Simulation summary

At the LDA level, hexagonal cupric selenide shows a density of states N(E) averaged over approximately EF ± 0.4 eV of 0.306 states/eV per atom.

According to revTPSS, cubic perovskite lead hafnium oxide has an electron effective mass of 0.26 mₑ.